First-principles data

* Ti$_{6}$Ga$_{2}$O (#225): DFT (r2SCAN) atomic volume 15 A^3/atom